[the RPA on a reaction (on r2SCAN's orbitals, with some energies from r2SCAN)] Ni3FeS4 [No. 12], reaction: anode_Li (remark: from its rivals): average discharge voltage to a 0.05 V cutoff vs. Li metal (RPA) = 1.96 V
[the RPA on a reaction (on r2SCAN's orbitals)] MoP2 [No. 36]: average discharge voltage to a 0.05 V cutoff vs. Li metal (RPA) = 0.80 V